At the PBEsol+DMFT at 600 K with a fixed double counting, paramagnetic level, Co2TiIn (P4/mmm, No. 123) shows a gap in the paramagnetic DMFT spectral function of 0.0 eV, a DMFT mass enhancement 1/Z of 1.73, a DMFT Sommerfeld coefficient Cel/T per formula unit of 18.5 mJ/(mol K²), a max. local √⟨m_z²⟩ (DMFT) of 1.59 μB and a largest long-lived local moment along one axis in paramagnetic DMFT of 0.39 μB.
At the PBEsol+DMFT at 600 K with a fixed double counting, paramagnetic level, In7V4Se14 (P3, No. 143) (double counting: fixed, bands: pbesol, kelvin: 600) shows a gap in the paramagnetic DMFT spectral function of 0.0 eV, a DMFT mass enhancement 1/Z of 2.30, a DMFT Sommerfeld coefficient Cel/T per formula unit of 119.9 mJ/(mol K²), a largest long-lived local moment along one axis in paramagnetic DMFT of 1.23 μB and a max. local √⟨m_z²⟩ (DMFT) of 2.12 μB.
At the r2SCAN+DMFT at 600 K with a fixed double counting, paramagnetic level, Fe2TiSb (Fm-3m, No. 225) (double counting: fixed, bands: r2scan, kelvin: 600) shows a gap in the paramagnetic DMFT spectral function of 0.0 eV, a largest long-lived local moment along one axis in paramagnetic DMFT of 0.79 μB and a max. local √⟨m_z²⟩ (DMFT) of 1.78 μB.
According to r2SCAN+DMFT at 600 K with a fixed double counting, paramagnetic, Ti3Mn8Sn5 (Pm-3m) (double counting: fixed, bands: r2scan, kelvin: 600) has a gap in the paramagnetic DMFT spectral function of 0.0 eV and a DMFT instantaneous local magnetic moment of 2.94 μB.
According to PBEsol+DMFT at 600 K with a fixed double counting, paramagnetic, TiNbVSn (Pmmm, No. 47) (double counting: fixed, bands: pbesol, kelvin: 600) has a gap in the paramagnetic DMFT spectral function of 0.0 eV, a DMFT mass enhancement 1/Z of 1.50, a DMFT Sommerfeld coefficient Cel/T per formula unit of 30.3 mJ/(mol K²), a largest long-lived local moment along one axis in paramagnetic DMFT of 1.00 μB and a max. local √⟨m_z²⟩ (DMFT) of 2.16 μB.
At the r2SCAN+DMFT at 600 K with no U on the anions, paramagnetic level, TlRhO3 (Fd-3m, No. 227) (double counting: following, bands: r2scan, kelvin: 600) shows a gap in the paramagnetic DMFT spectral function of 0.0 eV, a largest long-lived local moment along one axis in paramagnetic DMFT of 0.00 μB and a max. local √⟨m_z²⟩ (DMFT) of 1.28 μB.
According to PBEsol+DMFT at 600 K with a fixed double counting, paramagnetic, Ca6CoPd8Si3 (C2/m, No. 12) (double counting: fixed, bands: pbesol, kelvin: 600) has a gap in the paramagnetic DMFT spectral function of 0.0 eV, a DMFT mass enhancement 1/Z of 1.22, a DMFT Sommerfeld coefficient Cel/T per formula unit of 17.7 mJ/(mol K²), a largest long-lived local moment along one axis in paramagnetic DMFT of 0.41 μB and a max. local √⟨m_z²⟩ (DMFT) of 1.37 μB.
At the r2SCAN+DMFT at 600 K with a fixed double counting, paramagnetic level, Co2Ni6Cu2H5 (P-3m1, No. 164) (double counting: fixed, bands: r2scan, kelvin: 600) shows a gap in the paramagnetic DMFT spectral function of 0.0 eV and a largest long-lived local moment along one axis in paramagnetic DMFT of 0.94 μB.
According to r2SCAN+DMFT at 600 K, paramagnetic, RuSb2O6 (P42/mnm) (double counting: following, bands: r2scan, kelvin: 600) has a gap in the paramagnetic DMFT spectral function of 0.0 eV, a largest long-lived local moment along one axis in paramagnetic DMFT of 0.14 μB and a max. local √⟨m_z²⟩ (DMFT) of 0.93 μB.
At the r2SCAN+DMFT at 600 K with a fixed double counting, paramagnetic level, BaLaFe4As4 (P4/mmm, No. 123) (double counting: fixed, bands: r2scan, kelvin: 600) shows a gap in the paramagnetic DMFT spectral function of 0.0 eV, a largest long-lived local moment along one axis in paramagnetic DMFT of 1.33 μB and a max. local √⟨m_z²⟩ (DMFT) of 2.19 μB.
According to PBEsol+DMFT at 600 K with a fixed double counting, paramagnetic, ScCoGa (P-62m, No. 189) (double counting: fixed, bands: pbesol, kelvin: 600) has a gap in the paramagnetic DMFT spectral function of 0.0 eV, a DMFT mass enhancement 1/Z of 1.58, a DMFT Sommerfeld coefficient Cel/T per formula unit of 6.9 mJ/(mol K²), a largest long-lived local moment along one axis in paramagnetic DMFT of 0.37 μB and a max. local √⟨m_z²⟩ (DMFT) of 1.50 μB.
According to PBEsol+DMFT at 600 K with a fixed double counting, paramagnetic, MnRu3Si6 (P-4c2, No. 116) (double counting: fixed, bands: pbesol, kelvin: 600) has a gap in the paramagnetic DMFT spectral function of 0.0 eV, a DMFT mass enhancement 1/Z of 1.70, a DMFT Sommerfeld coefficient Cel/T per formula unit of 39.4 mJ/(mol K²), a largest long-lived local moment along one axis in paramagnetic DMFT of 0.86 μB and a max. local √⟨m_z²⟩ (DMFT) of 1.99 μB.
According to PBEsol+DMFT at 600 K, paramagnetic, Cr3Th4N8 (I4/mmm, No. 139) (double counting: following, bands: pbesol, kelvin: 600) has a gap in the paramagnetic DMFT spectral function of 0.0 eV, a largest long-lived local moment along one axis in paramagnetic DMFT of 1.56 μB and a max. local √⟨m_z²⟩ (DMFT) of 2.33 μB.
According to PBEsol+DMFT at 600 K with a fixed double counting, paramagnetic, Fe2VGe (Fm-3m, No. 225) (double counting: fixed, bands: pbesol, kelvin: 600) has a gap in the paramagnetic DMFT spectral function of 0.0 eV, a DMFT mass enhancement 1/Z of 2.09, a DMFT Sommerfeld coefficient Cel/T per formula unit of 30.5 mJ/(mol K²), a largest long-lived local moment along one axis in paramagnetic DMFT of 0.69 μB and a max. local √⟨m_z²⟩ (DMFT) of 1.80 μB.
At the r2SCAN+DMFT at 600 K with a fixed double counting, paramagnetic level, VCo3Be2 (Cmcm, No. 63) (double counting: fixed, bands: r2scan, kelvin: 600) shows a gap in the paramagnetic DMFT spectral function of 0.0 eV, a DMFT mass enhancement 1/Z of 1.30, a DMFT Sommerfeld coefficient Cel/T per formula unit of 3.2 mJ/(mol K²), a largest long-lived local moment along one axis in paramagnetic DMFT of 0.08 μB and a max. local √⟨m_z²⟩ (DMFT) of 1.76 μB.
At the PBEsol+DMFT at 600 K with a fixed double counting, paramagnetic level, CoH (Fm-3m, No. 225) (double counting: fixed, kelvin: 600) shows a gap in the paramagnetic DMFT spectral function of 0.0 eV, a largest long-lived local moment along one axis in paramagnetic DMFT of 1.30 μB and a max. local √⟨m_z²⟩ (DMFT) of 1.70 μB.
According to PBEsol+DMFT at 600 K, paramagnetic, Cu8O11 (Fdd2, No. 43) (double counting: following, bands: pbesol, kelvin: 600) has a gap in the paramagnetic DMFT spectral function of 0.0 eV, a DMFT mass enhancement 1/Z of 1.65, a DMFT Sommerfeld coefficient Cel/T per formula unit of 30.7 mJ/(mol K²), a largest long-lived local moment along one axis in paramagnetic DMFT of 0.27 μB and a max. local √⟨m_z²⟩ (DMFT) of 0.88 μB.
At the PBEsol+DMFT at 600 K with no U on the anions and a fixed double counting, paramagnetic level, TiMo2Mn2Ru4Zn2Sb (I4/mmm, No. 139) (double counting: fixed, bands: pbesol, kelvin: 600) shows a gap in the paramagnetic DMFT spectral function of 0.0 eV, a DMFT mass enhancement 1/Z of 1.64, a DMFT Sommerfeld coefficient Cel/T per formula unit of 18.6 mJ/(mol K²), a largest long-lived local moment along one axis in paramagnetic DMFT of 0.74 μB and a max. local √⟨m_z²⟩ (DMFT) of 2.22 μB.
At the PBEsol+DMFT at 600 K with a fixed double counting, paramagnetic level, Ti15FeC15N (R-3m) (double counting: fixed, bands: pbesol, kelvin: 600) shows a gap in the paramagnetic DMFT spectral function of 0.0 eV, a DMFT mass enhancement 1/Z of 1.53, a DMFT Sommerfeld coefficient Cel/T per formula unit of 39.6 mJ/(mol K²), a largest long-lived local moment along one axis in paramagnetic DMFT of 0.98 μB and a max. local √⟨m_z²⟩ (DMFT) of 1.87 μB.
According to r2SCAN+DMFT at 600 K with a fixed double counting, paramagnetic, spinel Co3Se4 (Fd-3m) (double counting: fixed, bands: r2scan, kelvin: 600) has a gap in the paramagnetic DMFT spectral function of 0.0 eV, a largest long-lived local moment along one axis in paramagnetic DMFT of 1.60 μB and a max. local √⟨m_z²⟩ (DMFT) of 1.94 μB.
According to PBEsol+DMFT at 600 K with J = 0.1 eV and a fixed double counting, paramagnetic, Pd2NiIn (Fm-3m, No. 225) (j: 0.1, double counting: fixed, kelvin: 600) has a gap in the paramagnetic DMFT spectral function of 0.0 eV, a DMFT mass enhancement 1/Z of 2.10, a DMFT Sommerfeld coefficient Cel/T per formula unit of 9.3 mJ/(mol K²), a largest long-lived local moment along one axis in paramagnetic DMFT of 0.40 μB and a max. local √⟨m_z²⟩ (DMFT) of 1.00 μB.
According to PBEsol+DMFT at 600 K with a fixed double counting, paramagnetic, LuCoC (P4/mmm, No. 123) has a gap in the paramagnetic DMFT spectral function of 0.0 eV, a DMFT mass enhancement 1/Z of 2.51, a DMFT Sommerfeld coefficient Cel/T per formula unit of 27.3 mJ/(mol K²), a max. local √⟨m_z²⟩ (DMFT) of 1.55 μB and a largest long-lived local moment along one axis in paramagnetic DMFT of 0.70 μB.
According to r2SCAN+DMFT at 600 K with a fixed double counting, paramagnetic, Ta4Nb2Mn7H3 (R32, No. 155) (double counting: fixed, bands: r2scan, kelvin: 600) has a gap in the paramagnetic DMFT spectral function of 0.0 eV and a largest long-lived local moment along one axis in paramagnetic DMFT of 1.11 μB.
At the PBEsol+DMFT at 600 K with a fixed double counting, paramagnetic level, Cr3Zn3C (Fd-3m, No. 227) (double counting: fixed, bands: pbesol, kelvin: 600) shows a gap in the paramagnetic DMFT spectral function of 0.0 eV, a largest long-lived local moment along one axis in paramagnetic DMFT of 1.46 μB and a max. local √⟨m_z²⟩ (DMFT) of 2.50 μB.